First-principles data

rock-salt ZrC [Fm-3m]; GGA-PBE; DOS near E_F (about ±0.2 eV): 0.154 states/eV per atom; average electron speed at the Fermi level: 5.639 10⁵ m/s
NiCuAl [P3m1, #156]; LDA+SOC; DOS near E_F (about ±0.2 eV): 0.519 states/eV per atom; average electron speed at the Fermi level: 5.003 10⁵ m/s
PtMg [P2_13, #198]; GGA-PBEsol; DOS near E_F (about ±0.2 eV): 0.380 states/eV per atom
Nb2IrCu [Pmm2, #25], cell parameters taken from Mo2IrCu; RPBE; DOS near E_F (about ±0.2 eV): 0.753 states/eV per atom; average electron speed at the Fermi level: 3.742 10⁵ m/s
L12 Ag3Mg [Pm-3m, #221]; r²SCAN (remark: doubtful); DOS near E_F (about ±0.2 eV): 0.269 states/eV per atom
NbTaN2 [P-3m1, #164], cell parameters taken from HfTaN2; r²SCAN; DOS near E_F (about ±0.2 eV): 0.329 states/eV per atom; average electron speed at the Fermi level: 3.857 10⁵ m/s; direction-averaged Drude plasma frequency: 4.229 eV; unscreened plasma energy in the basal plane: 4.579 eV; ħω_p,c: 3.425 eV; mean ρ_0 × λ over crystal directions: 16.57 10⁻¹⁶ Ω m²
Ti2AlC MAX phase, +1% equibiaxial strain in (0001); vdW-DF; DOS near E_F (about ±0.2 eV): 0.337 states/eV per atom
NaPb [P4/mmm, #123]; rev-vdW-DF2; DOS near E_F (about ±0.2 eV): 0.472 states/eV per atom; average electron speed at the Fermi level: 10.04 10⁵ m/s
CuPd [Pm-3m, #221], cell parameters taken from BePd; GGA-PBEsol (remark: doubtful); DOS near E_F (about ±0.2 eV): 0.645 states/eV per atom
WV2 [Fd-3m, #227]; GGA-PBEsol; DOS near E_F (about ±0.2 eV): 0.538 states/eV per atom; Hill shear modulus: 100.9 GPa; Young's modulus E in the Hill approximation: 267.1 GPa; second-order elastic constant C11: 395.4 GPa; second-order elastic constant C12: 180.3 GPa; second-order elastic constant C44: 96.70 GPa
Heusler ZrCu2Al [Fm-3m, #225]; r²SCAN; DOS near E_F (about ±0.2 eV): 0.287 states/eV per atom; average electron speed at the Fermi level: 7.768 10⁵ m/s; direction-averaged Drude plasma frequency: 5.519 eV; mean ρ_0 × λ over crystal directions: 12.20 10⁻¹⁶ Ω m²
In2PSb [R3m, #160]; GGA-PBEsol; DOS near E_F (about ±0.2 eV): 0.052 states/eV per atom; Hill shear modulus: 23.78 GPa; Young's modulus E in the Hill approximation: 61.81 GPa; second-order elastic constant C11: 86.24 GPa; second-order elastic constant C12: 35.47 GPa; second-order elastic constant C13: 30.35 GPa